Computed values

| formula | case | functional | remark | energy of the conduction valley at 0.33 along Γ→Z above the CBM, undoped host [eV] | doping-induced change in the energy of the electron valley at 0.33 along the Γ→Z line above the conduction band edge [eV] |
|---|---|---|---|---|---|
| Si3Ge (P-4m2) with Pb on 2.08% of the Si sites (7.5×10²⁰ cm⁻³) | ordered alloy, periodic array of neutral dopants, site beside 2 Si and 2 Ge, at the undoped r2SCAN lattice, site symmetry mm2, no spin-orbit coupling | HSE06 on r2SCAN geometries | not checked against measurements; another form is close in energy, and other methods may prefer it | 0.179 | -0.011 |